We ran B2GP-PLYP-D3(BJ)//ωB97X-D3(BJ) on cleavage of the CCl2Br–I bond in gas-phase CCl2BrI (remark: not checked against measurements) and found that its bond dissociation energy at 0 K is 1.63 eV.

We ran ωB97M-V//ωB97X-D3(BJ) on the gas-phase dissociation LaCl3(SMe2) → LaCl2(SMe2) + Cl (remark: not checked against measurements) and found that its bond dissociation energy at 0 K is 5.68 eV.

When the gas-phase dissociation Ir(EtCp)(C2H4) → Ir(EtCp) + C2H4 is calculated with B2GP-PLYP-D3(BJ)//ωB97X-D3(BJ) (remark: not checked against measurements), the bond dissociation energy at 0 K is 3.21 eV.

We ran B2GP-PLYP-D3(BJ)//ωB97X-D3(BJ) on the gas-phase dissociation AlMe2(OiPr) → AlMe(OiPr) + CH3 (remark: not checked against measurements) and found that its bond dissociation energy at 0 K is 3.45 eV.

When the gas-phase dissociation SiMe2(NC4H8) → SiMe2 + NC4H8 (ligand: pyrrolidino) is calculated with ωB97M-V//ωB97X-D3(BJ) (remark: not checked against measurements), the bond dissociation energy at 0 K is 2.74 eV.

When the gas-phase dissociation TaMeCl3 → TaMeCl2 + Cl is calculated with B2GP-PLYP-D3(BJ)//ωB97X-D3(BJ) (remark: not checked against measurements; a ground state's spin is unsure), the bond dissociation energy at 0 K is 4.69 eV.

We ran B2GP-PLYP-D3(BJ)//ωB97X-D3(BJ) on the gas-phase dissociation ZnF(acac) → Zn(acac) + F (acac: acetylacetonato) (remark: not checked against measurements) and found that its bond dissociation energy at 0 K is 5.29 eV.

We ran PBE0-D3(BJ)//ωB97X-D3(BJ) on cleavage of the AlClBr–Br bond in gas-phase AlClBr2 (remark: not checked against measurements) and found that its bond dissociation energy at 0 K is 4.11 eV.

When the gas-phase dissociation TiI3 → TiI2 + I is calculated with B2GP-PLYP-D3(BJ)//ωB97X-D3(BJ) (remark: not checked against measurements), the bond dissociation energy at 0 K is 3.04 eV.

We ran ωB97M-V//ωB97X-D3(BJ) on the gas-phase dissociation nBuNH2 → NH2CH2CH2 + C2H5 (parent molecule: butylamine) (remark: not checked against measurements) and found that its bond dissociation energy at 0 K is 3.72 eV.

We ran B2GP-PLYP-D3(BJ)//ωB97X-D3(BJ) on the gas-phase dissociation MoF5(NHMe) → MoF4(NHMe) + F (remark: not checked against measurements) and found that its bond dissociation energy at 0 K is 3.38 eV.

We ran PBE0-D3(BJ)//ωB97X-D3(BJ) on cleavage of the CH2–O bond in gas-phase HCHO (remark: not checked against measurements) and found that its bond dissociation energy at 0 K is 7.49 eV.

When cleavage of the In(OH)2–F bond in gas-phase InF(OH)2 is calculated with PBE0-D3(BJ)//ωB97X-D3(BJ) (remark: not checked against measurements), the bond dissociation energy at 0 K is 4.41 eV.

When the gas-phase dissociation EtPO3H2 → CH3CHP(O)(OH)2 + H (parent molecule: ethylphosphonic acid) is calculated with r²SCAN-D4//ωB97X-D3(BJ) (remark: not checked against measurements), the bond dissociation energy at 0 K is 3.97 eV.

When the gas-phase dissociation MoCl(OEt) → MoCl + OEt is calculated with r²SCAN-D4//ωB97X-D3(BJ) (remark: not checked against measurements; a structure keeps a stray imaginary mode), the bond dissociation energy at 0 K is 3.46 eV.

When the gas-phase dissociation BH(OtBu) → BH + OtBu is calculated with ωB97M-V//ωB97X-D3(BJ) (remark: not checked against measurements), the bond dissociation energy at 0 K is 5.09 eV.